Calculated properties

a 3-layer stack of WS2 in AbA BcB CbC stacking, sites lettered from the bottom, anions in capitals by r²SCAN+rVV10 (remark: not checked against measurements) -> interlayer binding energy Eb per interface 22.23 meV Å⁻², electrostatic potential difference (vacuum above minus vacuum below) -54.2 mV, vertical electric polarisation P_2D (upwards taken as positive) -0.480 pC/m
parallel-stacked bilayer BN sliding from the Ab Bc to the Ab Ca configuration, anion positions in capital letters, lowest atomic plane first by optB86b-vdW (remark: not checked against measurements; sensitive to the choice of valence shells) -> energy per unit area required to separate the layers 24.11 meV Å⁻², sliding energy barrier 4.41 meV per unit cell, interlayer sliding barrier per unit area 0.808 meV Å⁻², ideal interlayer shear strength 278 MPa
5-layer stack of MoS2 in AbA CaC AbA CaC AcA stacking, anion positions in capital letters, lowest atomic plane first by r²SCAN+rVV10 (remark: not checked against measurements) -> interlayer binding energy Eb per interface 22.19 meV Å⁻², electrostatic potential difference (vacuum above minus vacuum below) 55.5 mV, vertical electric polarisation P_2D (upwards taken as positive) 0.491 pC/m
a 3-layer stack of GaS in AbbA BccB CaaC stacking, sites lettered from the bottom, anions in capitals by LDA (remark: not checked against measurements; the LDA lacks long-range dispersion) -> interlayer binding energy Eb per interface 8.47 meV Å⁻²
a stack of α-In2Se3-type In2S3 (fourfold side up), α-In2Se3-type In2S3 (fourfold side down) and α-In2Se3-type In2S3 (fourfold side down) (bottom to top) in AcBbA BaAcB AbBcA stacking, sites lettered from the bottom, anions in capitals by rev-vdW-DF2 (remark: not checked against measurements; rough, as the gap is nearly or fully closed) -> interlayer binding energy Eb per interface 16.05 meV Å⁻², electrostatic potential difference (vacuum above minus vacuum below) -1009.8 mV, vertical electric polarisation P_2D (upwards taken as positive) -8.941 pC/m
5-layer stack of WSe2 in AbA CaC AbA BaB AbA stacking, anion positions in capital letters, lowest atomic plane first by LDA (remark: not checked against measurements; the LDA lacks long-range dispersion) -> interlayer binding energy Eb per interface 12.93 meV Å⁻²